First-principles data

TaRh2Ga [P4/mmm], (110) surface, 4.1 Å film by DFT-HSE06 (remark: doubtful) → work function 4.4 eV